DFT results

Ba2TiSnO6 (P4/mmm), biaxially strained by -3% in the (001) plane
functional: rigid-ion Morse (force field)
E_strain: 21.92 meV atom⁻¹
average in-plane stress (tensile positive): -9.218 GPa

HfTiN2 (P4/mmm), biaxially strained by +1% in the (001) plane
functional: DFT-PBEsol
remark: doubtful
E_strain: 3.941 meV atom⁻¹

perovskite MgGeO3 (Pnma), biaxially strained by -0.5% in the (001) plane
functional: DFT (LDA)
E_strain: 0.654 meV atom⁻¹
average in-plane stress (tensile positive): -2.341 GPa

MnFe2Pt4Ni5 (Pmm2), biaxially strained by -1% in the (100) plane
functional: SevenNet-l3i5 (machine-learned potential)
E_strain: 1.556 meV atom⁻¹
average in-plane stress (tensile positive): -1.998 GPa

tetragonal ZrO2, biaxially strained by +3.6% in the (001) plane
functional: rigid-ion Morse (force field)
remark: doubtful
E_strain: 61.56 meV atom⁻¹
average in-plane stress (tensile positive): 23.24 GPa

Pb3SiGe4 (P3m1), +0.75% uniaxial strain along [1-100]
functional: MACE-MPA-0 (machine-learned potential)
E_strain: 0.249 meV atom⁻¹
uniaxial stress σ (positive in tension): 0.360 GPa

LaLuO3 (P3m1), +2% uniaxial strain along [0001]
functional: SevenNet-l3i5 (machine-learned potential)
E_strain: 1.907 meV atom⁻¹
uniaxial stress σ (positive in tension): 2.068 GPa

La2O2Se (P-3m1), +0.5% biaxial strain in the (10-10) plane
functional: PET-OMAD-S (machine-learned potential)
E_strain: 0.346 meV atom⁻¹
average in-plane stress (tensile positive): 0.592 GPa

SnSiO4 (Cc), -1.5% uniaxial strain along [100]
functional: DFT-PBE
E_strain: 0.406 meV atom⁻¹
uniaxial stress σ (positive in tension): -0.392 GPa

SnSi3Ge4 (P-43m), biaxially strained by -1% in the (001) plane
functional: MACE-MPA-0 (machine-learned potential)
E_strain: 1.404 meV atom⁻¹
average in-plane stress (tensile positive): -0.978 GPa

InGaAl2O6 (R3), -1.2% biaxial strain in the (0001) plane
functional: DFT-PBE
E_strain: 4.437 meV atom⁻¹
average in-plane stress (tensile positive): -5.478 GPa

Cd2SSe (P3m1), -4.5% biaxial strain in the (0001) plane
functional: DFT-PBE
E_strain: 30.91 meV atom⁻¹
average in-plane stress (tensile positive): -4.020 GPa

MgZnO2 (P-3m1), +1.2% [11-20] uniaxial strain
functional: PET-MAD-S 1.6 (machine-learned potential)
E_strain: 1.102 meV atom⁻¹
uniaxial stress σ (positive in tension): 3.032 GPa

Ba2ZrSnO6 (P4/mmm), +3% (100) biaxial strain, out-of-plane dimension fixed
functional: rigid-ion Morse (force field)
E_strain: 29.58 meV atom⁻¹
average in-plane stress (tensile positive): 10.02 GPa

InGaPSb (R3m), shear strain of +6.75% between the [0001] and [1-100] directions
functional: SevenNet-l3i5 (machine-learned potential)
E_strain: 7.722 meV atom⁻¹
shear stress τ: 1.285 GPa

FeSi-type RuSi (P213), +3% uniaxial strain along [111]
functional: DFT-PBEsol
E_strain: 11.71 meV atom⁻¹
uniaxial stress σ (positive in tension): 9.790 GPa

tetragonal HfO2, uniaxially strained by +2% along [001], zero transverse strain
functional: DFT-PBE
E_strain: 3.683 meV atom⁻¹
uniaxial stress σ (positive in tension): 5.075 GPa

NbWTi2O8 (Imm2), -1% [010] uniaxial strain
functional: PET-MAD-S 1.6 (machine-learned potential)
E_strain: 1.218 meV atom⁻¹
uniaxial stress σ (positive in tension): -3.692 GPa

kesterite-type Cu2ZnSnSe4, +1% [110] uniaxial strain
functional: DFT-PBEsol
E_strain: 0.477 meV atom⁻¹
uniaxial stress σ (positive in tension): 0.708 GPa

PdCoOS (R3m), -1.2% uniaxial strain along [0001]
functional: DFT-PBEsol
E_strain: 2.138 meV atom⁻¹
uniaxial stress σ (positive in tension): -4.732 GPa

HgCl (I4/mmm), +2% biaxial strain in the (100) plane
functional: r2SCAN+D3(BJ)
E_strain: 2.321 meV atom⁻¹
average in-plane stress (tensile positive): 0.711 GPa

cubic LaAlO3, biaxially strained by -2% in the (111) plane
functional: PBE+D4
E_strain: 13.62 meV atom⁻¹
average in-plane stress (tensile positive): -10.10 GPa

Si3GeO8 (Pmmm), +1% [100] uniaxial strain
functional: rigid-ion Morse (force field)
E_strain: 1.065 meV atom⁻¹
uniaxial stress σ (positive in tension): 3.931 GPa

CuPt-ordered InGaSb2 (R3m), -2.25% biaxial strain in the (0001) plane, other dimensions held
functional: DFT-PBE
E_strain: 11.07 meV atom⁻¹
average in-plane stress (tensile positive): -2.444 GPa

ScSbSeTe2, sheet, +4% biaxial strain in its plane
functional: SevenNet-0 (machine-learned potential)
E_strain: 16.32 meV atom⁻¹
avg. in-plane σ_2D (tension > 0): 2.036 N/m

InAlN2 (P3m1), -3% [0001] uniaxial strain
functional: WC
E_strain: 10.22 meV atom⁻¹
uniaxial stress σ (positive in tension): -8.074 GPa

Ga2PAs (P-4m2), +1% (100) biaxial strain, out-of-plane dimension fixed
functional: MACE-MPA-0 (machine-learned potential)
E_strain: 2.354 meV atom⁻¹
average in-plane stress (tensile positive): 1.661 GPa

Cs2TaNbO6 (Pmm2), biaxially strained by -3.6% in the (001) plane
functional: WC
E_strain: 26.56 meV atom⁻¹
average in-plane stress (tensile positive): -6.831 GPa

InGaAl2N4 (Pm), +1.5% [100] uniaxial strain
functional: PET-OMAD-S+D3(BJ) (machine-learned potential)
E_strain: 2.382 meV atom⁻¹
uniaxial stress σ (positive in tension): 4.387 GPa

ZrTiO4 (Pmma), biaxially strained by -3% in the (001) plane
functional: rigid-ion Morse (force field)
E_strain: 29.40 meV atom⁻¹
average in-plane stress (tensile positive): -12.21 GPa

GeCSi6 (R3), biaxially strained by -3% in the (0001) plane
functional: DFT-r2SCAN
remark: doubtful
E_strain: 19.36 meV atom⁻¹

La4CuAlO8 (C2/m), biaxially strained by -1.2% in the (010) plane
functional: DFT-PBEsol
E_strain: 2.881 meV atom⁻¹
average in-plane stress (tensile positive): -2.720 GPa